Calculations on substitutional Pd at the Mo site 1.2 Å below the Si-terminated (101̄1) surface of hexagonal MoSi₂ with rev-vdW-DF2 (remark: this method missed its lab check on pure metals) yield an energy to replace one molybdenum atom with palladium using the elemental solids as reservoirs of 0.45 eV and a solute segregation energy (zero at the corresponding site 4.6 Å deep, negative where this site is more stable) of -0.89 eV. Calculations on one Sn atom filling a single Ru vacancy in the uppermost plane of the Al/Ru-terminated RuAl (110) facet with BEEF-vdW on rescaled rev-vdW-DF2 geometries (remark: the same calculation in rev-vdW-DF2 missed its lab check on pure metals) yield a substitution energy referenced to solid α-Sn and solid Ru of -0.85 eV and a solute segregation energy (zero at the corresponding site 4.2 Å deep, negative where this site is more stable) of -2.33 eV.